Simulation summary

isolated slab with 8 metal-atom layers built from bulk P42/nmc Hf$_{0.5}$Zr$_{0.5}$O$_2$ in the (100) orientation, indexing cell: 3.6 × 3.6 × 5.2 Å, cation order: alternating Hf/Zr planes, HF coverage: 1 per 37 Å² cell on each face by r2SCAN+rVV10 (remark: not checked against measurements; it may have no barrier to the lower form; only metastable) => layer-averaged bond length for cation layer 1 (layer 1 outermost, both faces averaged) 2.081 Å, layer-averaged bond length for cation layer 2 (layer 1 outermost, both faces averaged) 2.163 Å, layer-averaged bond length for cation layer 3 (layer 1 outermost, both faces averaged) 2.144 Å, layer-averaged bond length for cation layer 4 (layer 1 outermost, both faces averaged) 2.152 Å